DFT results

Calculations on vacancy-mediated migration of Zr in TaN (space group P-62m) (on Ta's site, paired with a vacancy of Ta) with optB86b-vdW on r2SCAN geometries (remark: not checked against measurements; activation energies built on it missed their lab check) yield a migration barrier (within the (001) plane) of 3.57 eV, a upper bound on the migration barrier (in all three dimensions) of 4.05 eV and a top of the highest hop in which the guest moves (above the lowest guest-vacancy pair) of 2.75 eV.

With PBEsol on HSE06 geometries, we obtain for a La-on-Hf substitution neighboring a S-on-O substitution in monoclinic HfO2 (space group P2_1/c) (charge 0, spin 1/2, on the O site with 3 Hf at a mean 2.08 Å, about C1 symmetry, nucleus: Hf with 7 O at 2.05 to 2.26 Å and 1 S at 2.74 Å, 2.74 Å from the atom with the most spin) (remark: this charge is never the stable one; the isotropic part lacks core polarization) an isotropic ¹⁷⁷Hf hyperfine coupling a of -8.98 MHz and an axial ¹⁷⁷Hf hyperfine coupling b (A∥ = a + 2b) of 0.23 MHz.

Calculations on the O-S pair (both atoms off-center substitutionals on Ir sites) in Ir (space group Fm-3m) (108-site supercell, 2.73 Å apart, on lattice sites 2.72 Å apart, sharing no host neighbours, O beside 3 Ir, S beside 3 Ir) with r2SCAN meta-GGA (remark: this method missed its lab check on indium's pairs in Cu and Ag; may include binding to the vacancies beside the guests) yield a binding energy (positive if they attract) of 0.848 eV.

With r2SCAN-D4/SMD//B3LYP-D4, we obtain for HfO2 etching by aqueous HF2⁻ plus NH4⁺ (cluster Hf(OH)3-OHf(OH)3, Hf-O bond broken) (3 further explicit waters, etchant at 1 mol/L, its parts already together, a path on which the metal first binds the new group) (remark: this method missed its lab check; the change with temperature is unreliable; the metal has fewer neighbors than in many solids, so may react far more easily than its film; the metal may hold too few waters; ωB97M-V's barriers on metals are below measured ones; forms with a further bridge, which can be much lower, were left out) a log10 of the Eyring rate per bond in s⁻¹ (80 °C, 1 mol/L of preassociated etchant) of 5.6.